Simulation summary

At the HSE level, GaGe₁₄VO₃₂ in Cmmm shows a bandgap calculated with spin–orbit coupling (SOC) of 2.51 eV.